Computed values

PBEsol gives the (001) surface of NaMoF6 [Fm-3m] (12.6 Å film) a surface energy σ of 0.1 J m-2. PBEsol gives the (100) facet of BaZrN2 [P4/nmm, #129] (thickness t = 6.2 Å) a surface energy σ of 1.2 J m-2. EAM (force field) gives the (10-11) facet of Ta2W3 [R-3m, #166] (thickness t = 15.0 Å) a surface energy σ of 2.9 J m-2. MACE-MPA-0 (machine-learned potential) gives the (11-20) facet of ordered Hg0.75Zn0.25Se0.5Te0.5 [R3m, #160] (thickness t = 8.8 Å) a surface energy σ of 0.1 J m-2. LDA predicts that the (311) surface of Pt [Fm-3m] (4.7 Å film) (remark: doubtful: it includes the strain energy of another functional's geometry) has a surface energy σ of 2.2 J m-2. In the lab, Pt (Fm-3m) shows a mean surface energy of 2.28 J/m² (polycrystal). MS0 gives the (11-20) facet of Hf2NbMoC4 [R3m, #160] (thickness t = 8.0 Å) (remark: doubtful: it includes the strain energy of another functional's geometry) a surface energy σ of 3.1 J m-2. optPBE-vdW predicts that the (110) facet of monoclinic zirconium dioxide (thickness t = 3.6 Å) (remark: doubtful: it includes the strain energy of another functional's geometry) has a surface energy σ of 1.2 J m-2. Experimentally, ZrO2 (monoclinic, P21/c) has a mean surface energy of 1.9 J/m² (surface enthalpy, derived from experimental data). r2SCAN gives the (0001) facet of CoNi2 [P-3m1, #164] (thickness t = 6.0 Å) (remark: doubtful: it includes the strain energy of another functional's geometry) a surface energy σ of 1.9 J m-2.